Computed values

1. Th3Ni3Sn4 (space group I-43d), (321) surface, no spin: r²SCAN γ$_{surf}$ 1.27 J/m²